clean wz-ZnO(101̄0) surface, surface Zn atom (bonded to 3 O, and to C of the adsorbate; 0.3 Å above the adsorbate-free surface's top heavy atom; one of 2 alike) beside the adsorbed product of the step AlMe2* → AlMe* + Me* (earlier: AlMe3 monomer dissociates at its bond to Me), coverage 0.75 per nm² by r2SCAN+rVV10 (remark: the product may have lower forms) → smallest bond length d(Zn–O) 2.05 Å, maximum bond distance r_max(Zn–O) 2.18 Å, substrate–adsorbate bond distance d(Zn–C) 1.95 Å